Calculated properties

| compound | space group | method | reflectance at a wavelength of 450 nm [%] | reflectance at a wavelength of 550 nm [%] | reflectance at a wavelength of 633 nm [%] | reflectance at a wavelength of 650 nm [%] |
|---|---|---|---|---|---|---|
| Bi3Te4 | C2/m, #12 | r2SCAN+rVV10 | 59 | 61 | 58 | 57 |
| Na3Pd3Cd2 | P-62m, #189 | DFT (r2SCAN) | 58 | 56 | 60 | 61 |
| Sr2Cu4Zn5 | C2/m, #12 | DFT (r2SCAN) | 62 | 74 | 76 | 76 |
| Pa2ZnAl3 | P6_3/mmc, #194 | DFT (r2SCAN) | 56 | 57 | 63 | 64 |
| Sr6Pd2Zn | P-31m | DFT (r2SCAN) | 49 | 67 | 69 | 68 |
| La4Co2Rh | I-42d, #122 | DFT (r2SCAN) | 59 | 59 | 64 | 64 |
| Ca12Zn6Al | Im-3 | DFT (r2SCAN) | 57 | 66 | 74 | 74 |
| SrMg2ZnSn | I4mm, #107 | DFT (r2SCAN) | 49 | 57 | 64 | 63 |
| V4SiC3 | P63/mmc | DFT (r2SCAN) | 48 | 49 | 49 | 50 |
| Ni8Sn2Ge | Immm, #71 | DFT (r2SCAN) | 43 | 55 | 60 | 61 |
| AlB2-type uranium diboride | - | DFT (r2SCAN) | 57 | 63 | 64 | 63 |
| Co3Se4 | C2/m | DFT (r2SCAN) | 44 | 48 | 49 | 49 |